Computed values

* Mg6PtCu2 (Immm, No. 71): r²SCAN colour CIELAB (L*) 91, colour CIELAB (a*) -1, colour CIELAB (b*) 4, colour CIELAB (C*) 4
* K2PbCl4 (Pbam, No. 55): r2SCAN+rVV10 electron mass (along c) 0.37 m_e, electron mass (along a) 1.5 m_e, electron mass (along b) 4.3 m_e
* Cs3Sn2Br7 (I4/mmm, No. 139): r2SCAN+SOC valence spin splitting 0.00 meV, valence spin splitting coefficient α 0.00 eV Å, conduction spin splitting 0.00 meV, conduction spin splitting coefficient α 0.00 eV Å
* RbRuS2 (C2/c): HSE calculated least direct gap 1.14 eV
* MgMnSc4S8 (R3m, No. 160): r²SCAN largest spin moment within a sphere 4.33 μB
* C26H37ClO6SSi (P1, No. 1): r2SCAN+rVV10 volume 9.1 Å³/atom
* HfZrInC (R3m, No. 160): r²SCAN field gradient Vzz (Hf) 13.5 ×10²¹ V/m², field gradient's asymmetry (Hf) 0.00, quadrupole coupling size (Hf) 1103 MHz, highest NQR line (Hf) 236 MHz, field gradient Vzz (Zr) 3.85 ×10²¹ V/m², field gradient's asymmetry (Zr) 0.00
* Sc3Se4 (C2/m, No. 12): r²SCAN plasma frequency 3.05 eV, rms Fermi velocity 4.88 ×10⁵ m/s, resistivity times mean free path 26.7 ×10⁻¹⁶ Ω m², lowest plasma frequency 2.63 eV, highest plasma frequency 3.46 eV, resistivity times mean free path along best axis 20.3 ×10⁻¹⁶ Ω m²
* CdGa2Po4 (I-4, No. 82): r2SCAN+rVV10 nearest neighbours (Ga–Po) 2.73 Å, nearest neighbours (Cd–Po) 2.91 Å
* Cu2HgGeSe2S2 (C2): r²SCAN hydrostatic bulk modulus 69.3 GPa
* SrLaCu10 (Pmmm, No. 47): r²SCAN states at the Fermi level per eV per atom of its element (Sr 4d) 0.53, states at the Fermi level per eV per atom of its element (La 5d) 1.16, states at the Fermi level per eV per atom of its element (La 4f) 0.086, states at the Fermi level per eV per atom of its element (Cu 3d) 0.12
* ZrCo2Zn (Fm-3m): r²SCAN volume 13.9 Å³/atom
* BaFe2I8 (C2/m): HSE sizes of the largest moments within atomic spheres (Fe) 3.88 μB, sizes of the largest moments within atomic spheres (I) 0.12 μB
* Sr3Ir2Ge4 (C2/m, No. 12), 193Ir Mössbauer resonance: r²SCAN isomer shift against Ir metal (Ir) 0.02 mm/s
* C5H6ClN3O2 (P-1, No. 2): r2SCAN+rVV10 gap slope with pressure -85.3 meV/GPa, calculated gap slope with log volume 1.25 eV, calculated least direct gap slope with log volume 1.25 eV, hydrostatic bulk modulus 14.7 GPa
* TiVCr (I4mm): r²SCAN electrons per atom (filled shells, Ti 3d) 2.9, band centre from the Fermi level (filled shells, Ti 3d) -1.47 eV, electrons per atom (filled shells, V 3d) 3.9, band centre from the Fermi level (filled shells, V 3d) -1.44 eV, electrons per atom (filled shells, Cr 3d) 5.2, band centre from the Fermi level (filled shells, Cr 3d) -1.74 eV